* HCOOH adsorbate on the Ir(111) slab with a pre-existing adlayer of 1.9 Cp rings/nm², lateral cell area: 1.61 nm²: rev-vdW-DF2 (remark: the layer has a lower arrangement that the search missed) shortest interfacial O–Ir bond, adsorbate O to surface Ir 2.23 Å, max. O-C bond length (adsorbate) 1.31 Å, adsorbate C–H bond length 1.10 Å, adsorbate O–H bond length 1.03 Å